Simulation summary

amorphous HfO2 with 6.7 OH per nm², reaction [C6H4N3]* + Hf(NMe2)4 → NMe2* + [C6H4N3]Hf(NMe2)3* (Hf(NMe2)4 = tetrakis(dimethylamido)hafnium) at a full inhibitor layer of benzotriazole (bound by benzotriazole + OH* → C6H4N3* + H2O; 4.2 per nm²), 1.19 nm² cell, gas at 10 Pa | transition-state theory on HSE06-D3(BJ)//r2SCAN+rVV10 (remark: not checked against measurements; a product has no bond to the surface, and might desorb; from a constrained structure, not a true saddle; one patch of a glass that a learned potential made; with estimated vibrations) | log10 of the net rate per site in s⁻¹ at 150 °C, ignoring competing reactions: -30.3 | log10 of the net rate per site in s⁻¹ at 250 °C, ignoring competing reactions: -26.0 | log10 of the net rate per site in s⁻¹ at 350 °C, ignoring competing reactions: -23.1
clean TiN(100) surface, reaction CCTBA → Co2(CO)6* + C6H10* (CCTBA = dicobalt hexacarbonyl tert-butylacetylene) at a full inhibitor layer of aniline (bound by aniline → C6H6N* + ½ H2; 4.5 per nm²), 1.78 nm² cell, gas at 10 Pa | transition-state theory on rev-vdW-DF2//r2SCAN+rVV10 (remark: not checked against measurements; a surface atom is drawn up, over an unknown barrier; from a constrained structure, not a true saddle; its electronic state is in doubt; the final products' energy is unknown; the inhibitors move aside, over an unknown barrier; with estimated vibrations) | log10 of the net rate per site in s⁻¹ at 150 °C, ignoring competing reactions: -63.9 | log10 of the net rate per site in s⁻¹ at 250 °C, ignoring competing reactions: -52.1 | log10 of the net rate per site in s⁻¹ at 350 °C, ignoring competing reactions: -44.1
amorphous SiO2 with 4.1 OH per 100 Å² of surface, reaction [C6H5O3P]H* + HfCl4 → [C6H5O3P]HfCl3* + HCl at a full inhibitor layer of phenylphosphonic acid (bound by PhPO3H2 + OH* → PC6H6O3* + H2O; 3.4 per nm²), less one molecule per cell,, 1.45 nm² cell, gas at 10 Pa | transition-state theory on ωB97M-V//r2SCAN+rVV10 (remark: not checked against measurements; from a constrained structure, not a true saddle; one patch of a glass that a learned potential made; the constraint may raise the top; the products lie above the transition state; the slab has a lower form; with estimated vibrations) | kB T² d ln k/dT for the reaction from the adsorbed state at 250 °C: 0.29 eV | log10[k(250 °C)/s⁻¹] for the adsorbed precursor state reacting: 10.4 | log10 of the reaction probability per impingement at T = 250 °C: 0.0